1. SnZr3S8, isolated sheet: DFT-HSE06 IP 7.2 eV